DFT results

Calculations on Rb2TlAlF6 in Fm-3m with r²SCAN shifted to the HSE06 gap yield a photon energy hν at the 10 per micron onset of direct absorption of 6.67 eV, an optical absorption coefficient for vertical transitions at a wavelength of 589 nm of 0.00 per μm and a photovoltaic efficiency limit of a 0.5 μm film from direct optical transitions of 0.0 %.

With r²SCAN shifted to the HSE06 gap, we obtain for HfNH in F-43m a photon energy hν at the 10 per micron onset of direct absorption of 3.34 eV, an optical absorption coefficient for vertical transitions at a wavelength of 589 nm of 0.00 per μm and a photovoltaic efficiency limit of a 0.5 μm film from direct optical transitions of 2.0 %.

Calculations on Li3TlZn4F12 in Im-3 with r²SCAN shifted to the HSE06 gap yield a photon energy hν at the 10 per micron onset of direct absorption of 6.09 eV, an optical absorption coefficient for vertical transitions at a wavelength of 589 nm of 0.00 per μm and a photovoltaic efficiency limit of a 0.5 μm film from direct optical transitions of 0.0 %.

Calculations on Cr4O3F9 in P1 with r²SCAN+U shifted to the HSE06 gap yield a photon energy hν at the 10 per micron onset of direct absorption of 1.92 eV.

With r²SCAN+rVV10 shifted to the HSE06 gap, we obtain for Na6ZnBr8 in No. 225 a photon energy hν at the 10 per micron onset of direct absorption of 5.68 eV, an optical absorption coefficient for vertical transitions at a wavelength of 589 nm of 0.00 per μm and a photovoltaic efficiency limit of a 0.5 μm film from direct optical transitions of 0.0 %.

With r²SCAN shifted to the HSE06 gap, we obtain for Rb2PmPuO6 in Fm-3m a photon energy hν at the 10 per micron onset of direct absorption of 3.25 eV, an optical absorption coefficient for vertical transitions at a wavelength of 589 nm of 0.00 per μm and a photovoltaic efficiency limit of a 0.5 μm film from direct optical transitions of 2.6 %.

Calculations on LaY3O6 in No. 206 with r²SCAN shifted to the HSE06 gap yield a photon energy hν at the 10 per micron onset of direct absorption of 6.11 eV, an optical absorption coefficient for vertical transitions at a wavelength of 589 nm of 0.00 per μm and a photovoltaic efficiency limit of a 0.5 μm film from direct optical transitions of 0.0 %.

Calculations on SrRhSbO6 in P312 with r²SCAN shifted to the HSE06 gap yield a photon energy hν at the 10 per micron onset of direct absorption of 1.47 eV and a photovoltaic efficiency limit of a 0.5 μm film from direct optical transitions of 30.0 %.

Calculations on FrAlO2 in No. 227 with r²SCAN shifted to the HSE06 gap yield a photon energy hν at the 10 per micron onset of direct absorption of 7.05 eV, an optical absorption coefficient for vertical transitions at a wavelength of 589 nm of 0.00 per μm and a photovoltaic efficiency limit of a 0.5 μm film from direct optical transitions of 0.0 %.

Calculations on Fr3FeF6 in No. 225 with r²SCAN+U shifted to the HSE06 gap yield a photon energy hν at the 10 per micron onset of direct absorption of 6.33 eV, an optical absorption coefficient for vertical transitions at a wavelength of 589 nm of 0.00 per μm and a photovoltaic efficiency limit of a 0.5 μm film from direct optical transitions of 0.0 %.

Calculations on Sr2AuScO6 in No. 225 with r²SCAN shifted to the HSE06 gap yield a photon energy hν at the 10 per micron onset of direct absorption of 3.83 eV, an optical absorption coefficient for vertical transitions at a wavelength of 589 nm of 0.00 per μm and a photovoltaic efficiency limit of a 0.5 μm film from direct optical transitions of 1.7 %.

With r²SCAN shifted to the HSE06 gap, we obtain for Ga2SiF6 in No. 225 a photon energy hν at the 10 per micron onset of direct absorption of 5.55 eV, an optical absorption coefficient for vertical transitions at a wavelength of 589 nm of 0.00 per μm and a photovoltaic efficiency limit of a 0.5 μm film from direct optical transitions of 0.0 %.

With r²SCAN+U shifted to the HSE06 gap, we obtain for Cs2ZnMnF6 in No. 225 a photon energy hν at the 10 per micron onset of direct absorption of 7.26 eV, an optical absorption coefficient for vertical transitions at a wavelength of 589 nm of 0.00 per μm and a photovoltaic efficiency limit of a 0.5 μm film from direct optical transitions of 0.0 %.

Calculations on NaCeOsH6 in No. 216 with r²SCAN shifted to the HSE06 gap yield a photon energy hν at the 10 per micron onset of direct absorption of 3.42 eV, an optical absorption coefficient for vertical transitions at a wavelength of 589 nm of 0.00 per μm and a photovoltaic efficiency limit of a 0.5 μm film from direct optical transitions of 1.0 %.

Calculations on Ba2LaTaO6 in Fm-3m with r²SCAN shifted to the HSE06 gap yield a photon energy hν at the 10 per micron onset of direct absorption of 5.98 eV, an optical absorption coefficient for vertical transitions at a wavelength of 589 nm of 0.00 per μm and a photovoltaic efficiency limit of a 0.5 μm film from direct optical transitions of 0.0 %.

With r²SCAN+U shifted to the HSE06 gap, we obtain for garnet-type Co3Al2Si3O12 a photon energy hν at the 10 per micron onset of direct absorption of 5.24 eV, an optical absorption coefficient for vertical transitions at a wavelength of 589 nm of 0.00 per μm and a photovoltaic efficiency limit of a 0.5 μm film from direct optical transitions of 0.0 %.